Calculated properties

compound & symmetry & system & method & remark & result \\
\hline
beta-Ga2O3 & C2/m & Be on Ga's site next to a vacancy of O, on the Ga site with 4 O neighbours at a mean 1.84 Å and the O site with 3 Ga neighbours at a mean 1.91 Å, net spin 1 μB at charge 0 and 0 μB at charge -1, in a metastable form at charge -1 & DFT-HSE06 & one charge is never the lowest (negative U); the host also self-traps holes; such energies were too low in their lab check & vertical luminescence energy for valence-band hole capture, initial defect charge -1 1.87 eV \\
alpha-quartz SiO$_2$ & - & $\mathrm{Al_{Si}}$-$\mathrm{F_{i}}$ associate, spin magnetic moments of 1 and 0 μB in charge states +1 and 0, respectively & DFT-HSE06 & the same atoms are lower as another defect; such energies were too low in their lab check & classical (Franck-Condon) emission energy for radiative electron capture at charge +1 6.51 eV; vertical photoionization energy for hole emission from charge state +1 1.31 eV \\
c-In$_2$O$_3$ & - & $\mathrm{As_{O}}$, net spin moment: 0 μB for charge +3, 1 μB for charge +2, metastable defect configuration for charge +3 & HISS & it has rearranged away from the named sites; a lower electronic state was found; one charge is never the lowest (negative U); the host also self-traps holes; such values missed their lab check & vertical luminescence energy for valence-band hole capture, initial defect charge +2 0.10 eV \\
4H-SiC & P63mc & As on Si's site next to P on C's site, on the hexagonal site of C and the quasi-cubic site of Si, net spin 1 μB at charge +1 and 0 μB at charge 0 & DD-r2SCAN & one charge is never the lowest (negative U); the same atoms are lower as another defect; such values missed their lab check & classical (Franck-Condon) emission energy for radiative electron capture at charge +1 0.26 eV; vertical defect-to-conduction-band transition energy, initial charge 0 1.59 eV; vertical luminescence energy for valence-band hole capture, initial defect charge 0 1.92 eV; vertical photoionization energy for hole emission from charge state +1 3.24 eV \\